First-principles data

- Zn(IO<sub>3</sub>)<sub>2</sub> [P2<sub>1</sub>, #4]: DFT-r2SCAN effective hole mass parallel to b 2.9 mₑ, hole eff. mass (7° from [10−1]) 4.0 mₑ, hole eff. mass (23° from [101]) 8.6 mₑ
- TlCaMoCl<sub>6</sub> [P-31c, #163]: r2SCAN+U+rVV10 ab-plane hole mass 6.3 mₑ, m<sub>h</sub>* (∥ c) 6.3 mₑ
- K(IF<sub>5</sub>)<sub>2</sub>(HF<sub>2</sub>) [I4/mcm, #140]: DFT-r2SCAN m<sub>h</sub>* (∥ c) 4.9 mₑ
- K3RuCl2F6 [#164]: DFT-r2SCAN ab-plane hole mass 35 mₑ, m<sub>h</sub>* (∥ c) 9.6 mₑ
- KHgAsCl<sub>6</sub> [P312, #149]: r2SCAN+rVV10 ab-plane hole mass 9.6 mₑ, m<sub>h</sub>* (∥ c) 2.7 mₑ
- K<sub>2</sub>TlGaBr<sub>4</sub> [P2/m, #10]: r2SCAN+rVV10 hole effective mass at 5° from the a axis 2.8 mₑ, effective hole mass parallel to b 4.6 mₑ, m<sub>h</sub>* (5° from c*) 8.9 mₑ
- VSbO4 [Pnna]: DFT-r2SCAN hole mass along the a-axis 1.1 mₑ, effective hole mass parallel to b 2.5 mₑ, m<sub>h</sub>* (∥ c) 3.8 mₑ
- K<sub>2</sub>Li<sub>4</sub>SbAs [Pmm2, #25]: DFT-r2SCAN hole mass along the a-axis 0.20 mₑ, effective hole mass parallel to b 0.96 mₑ, m<sub>h</sub>* (∥ c) 12 mₑ
- KCu2MoCl8 [P-1]: r2SCAN+U+rVV10 hole effective mass at 7° from the c axis 3.8 mₑ, hole effective mass at 7° from the a axis 11 mₑ, effective hole mass at 8 degrees from the direction perpendicular to the a–c plane 33 mₑ
- FeGaTeO<sub>6</sub> [P-31c, #163]: r2SCAN+U ab-plane hole mass 5.4 mₑ, m<sub>h</sub>* (∥ c) 2.0 mₑ
- finnemanite (Pb<sub>5</sub>As<sub>3</sub>O<sub>9</sub>Cl): DFT-r2SCAN ab-plane hole mass 17 mₑ, m<sub>h</sub>* (∥ c) 1.8 mₑ
- USeI [Pmmn]: r2SCAN+rVV10 effective hole mass parallel to b 45 mₑ
- RbGaAs<sub>2</sub>O<sub>7</sub> [P-1, #2]: DFT-r2SCAN hole eff. mass (20° from [011]) 5.8 mₑ, hole effective mass at 21° from the b axis 6.1 mₑ, hole effective mass at 16° from the a axis 20 mₑ
- SrSiTeO<sub>6</sub> [P312, #149]: DFT-r2SCAN ab-plane hole mass 8.9 mₑ, m<sub>h</sub>* (∥ c) 6.8 mₑ
- B<sub>3</sub>AsO<sub>6</sub> [C2/c, #15]: DFT-r2SCAN hole effective mass at 14° from the normal to the bc plane 1.1 mₑ, hole effective mass at 14° from the c axis 2.9 mₑ, effective hole mass parallel to b 15 mₑ
- CuCoO<sub>3</sub> [R-3, #148]: r2SCAN+U ab-plane hole mass 3.5 mₑ, m<sub>h</sub>* (∥ c) 2.4 mₑ